{"compound": "HgCdMgS3", "system": "film with its surfaces parallel to the (010) planes, ~8 Å thick ({100} of the parent tetragonal lattice)", "method": "HSE06", "ionization energy [eV]": 6.50}